## Cd0.75Mg0.25S/Si0.0625Ge0.9375 on MgS0.9375Te0.0625(110)
HSE06 + spin-orbit coupling results
remark: this method failed a lab check: barrier for electrons
electron barrier from the first layer into the second: 0.074 eV

## Sn substituting for Si at the MoSi2(110)/Si(111) interface, impurity sheet density 0.49×10¹⁴ cm⁻²
r2SCAN results
remark: a nearly equal site gives another shift; an idealized interface; this method failed its lab check
shift of the electron barrier (doped less clean): -0.01 eV

## Sb (0001) in contact with CaWO4 (001)
r2SCAN+rVV10 results
remark: this method failed a lab check: a work of adhesion's change between two substrates
work of separation: 0.28 J/m²
work of adhesion (at most twice the metal's surface energy): 0.28 J/m²

## C49-TiSi2(021)/Si(110) interface with Te substituted for Si, impurity sheet density 1.19×10¹⁴ cm⁻²
HSE06 results
remark: an idealized interface; the same calculation in r2SCAN failed its lab check
shift of the electron barrier (doped less clean): -0.29 eV

## Cd on In2AsP (001)
r2SCAN with HSE06 band edges results
remark: this method failed a lab check: a barrier's change between two contacts on one III–V crystal; this method failed a lab check: a barrier's change between two nitrides or other such compounds on Si or Ge
electron barrier: 0.22 eV
hole barrier: 0.53 eV

## Ti2Cu3 on InGaP2 (110)
r2SCAN results
interface energy: -0.62 J/m²

## P42/mnm RuO2(100) on R-3m SrCN2(01-12)
r2SCAN+rVV10 results
remark: this method failed a lab check: work of separation
work of separation: 0.90 J/m²

## HfS2 (0001)/GaSb (110) junction
r2SCAN+rVV10 with HSE06 band edges results
valence offset (film less substrate): -1.39 eV
conduction offset (film less substrate): -0.16 eV